First-principles data

the gas-phase reaction GeHEt3 → GeHEt2 + Et was studied in r2SCAN-D4//PBE0-D3(BJ), where its BDE at 298 K equals 287.5 kJ mol⁻¹.
Within transition-state theory on r2SCAN+rVV10, the reaction Si-O + H2O → Si-OH + H-O of one molecule with one Si-O bond in amorphous Zn2SiO4 (at one 1.65 Å bond picked as typical, with the attacked Si bonded to 4 O, and the leaving O to 1 Si and 2 Zn at angles of 117° and 134° to the bond) (remark: not checked against measurements; a learned potential made the glass; other bonds change too; the highest of 2 saddles; includes the molecule's move from another atom, where it may react more easily; rough, as the saddle's unstable mode wasn't resolved; no tunnelling or back reaction) is found to have a log10 of the pre-exponential factor in s⁻¹ at 25 °C, including the zero-point contribution of 12.9, a log10 of the pre-exponential factor in s⁻¹ at 400 °C, including the zero-point contribution of 13.0 and a log10 of the pre-exponential factor in s⁻¹ at 900 °C, including the zero-point contribution of 13.1.
the reaction Ru(C2H5)Cp(CO)2(g) + 2 CH3CH(CH3)OH(g) → Ru(s) + 2 CH3C(CH2)OH(g) + 7/2 C2H4(g) + 2 CO(g) was studied in ωB97M-V with measured sublimation enthalpies (remark: this method missed its lab check), where its ΔH_rxn(298 K) equals 3.61 eV.
Within RPBE ΔSCF on r2SCAN+rVV10 geometries, a surface Co atom (bonded to H and 9 Co, and to B of the adsorbate; level with the adsorbate-free surface's top heavy atom; one of 2 alike) beside reacted B2H6 (split into B2H5 (on Co) and H (on Co)) on bare Co(0001) (coverage 1.19 per nm²) (remark: its lab check passed, but had no case like this; other products may be lower; about the mean of a spin-split line) is found to have a Co 2p3/2 binding energy shift relative to the substrate peak of 0.00 eV.
Chlorine replacing carbon complexed with a hydrogen interstitial in 4H-carborundum (#186) (4H polytype, charge +2, Cs symmetry, local vibrational mode: the highest of 3, mainly a stretch of Si-H) was studied in PBEsol at r2SCAN's lattice (remark: the structure may be metastable in r2SCAN), where its mode frequency (harmonic) equals 2182 cm-1.
Within PBEsol ΔSCF on r2SCAN+rVV10 geometries, a C atom (bonded to O and Co; C-O 1.14 Å, C-Co 1.80 Å; one of 2 alike) of intact adsorbed Co(CO)3(NO) on bare CoSi2(111), ending in a Si-Co-Si trilayer (coverage 0.91 per nm²) (remark: its lab check passed, but had no case like this; at best metastable, as a reacted form is lower) is found to have a C 1s BE (vs. EF, one-point calibration to experiment) of 286.31 eV.
the C4H6O5 molecule in water (singlet, protonated at alcohol O and carboxyl O ×2; ligand, in any protonation state: L-malate) was studied in ωB97M-V/SMD//B3LYP-D4 with 12 explicit outer waters, where its average total charge on the outer waters (IAO analysis) equals 0.08 e.
Within r2SCAN-D4//ωB97X-D3(BJ), the product complex of the gas-phase silylation Ni(acac)2 + SiH4 → Ni(SiH3)(acac) + Hacac (triplet; Hacac: acetylacetone (enol), acac: acetylacetonate) (remark: not checked against measurements; a ground state's spin is unsure) is found to have a ΔH_298 with respect to the isolated reactants of 74.0 kJ mol⁻¹.